crystal	symmetry	theory	result
BaLa2Ga3	P4/mmm	r2SCAN	DOS within ~0.2 eV of E_F 0.644 states/eV per atom
AuAg	Pmmn	LDA	DOS within ~0.2 eV of E_F 0.331 states/eV per atom
PtIrSi	F-43m	HSE06	DOS within ~0.2 eV of E_F 0.237 states/eV per atom; average electron speed at the Fermi level 12.91 10⁵ m/s
NaZnBi	P6₃mc	PBEsol	DOS within ~0.2 eV of E_F 0.047 states/eV per atom; Hill-averaged shear modulus G_H 23.47 GPa; E_Hill 58.59 GPa; stiffness matrix element C11 73.15 GPa; stiffness matrix element C12 30.13 GPa; stiffness matrix element C13 22.02 GPa